amorphous InGaZnO₄ with a low mass density of 5.24 g cm⁻³, O atom (bonded to 2 In and 2 Ga; 2.98 Å from the defect) at an O vacancy holding two H (charge 0; as two H on metals; the missing O was bonded to 2 Ga and 1 Zn; nearest metals Ga at 1.9 Å, Zn at 2.1 Å, Ga at 2.2 Å, In at 3.4 Å and Ga at 3.7 Å) | LAK on r2SCAN geometries (remark: such values missed their lab check; a learned potential made the glass) | ¹⁷O quadrupolar coupling constant C_Q -3.20 MHz